Formula, Symmetry, Theory, Density [g/cm³], Energy above competing phases [meV/atom], Cohesive energy [eV/atom]
monoclinic Ag1 Cu1 N2 O4, C2/m, DFT (r2SCAN), 4.39, 194, 3.65
rhombohedral ordered K0.5Na0.5Ta0.5Nb0.5O3, R-3, DFT (r2SCAN), 5.12, 34, 6.14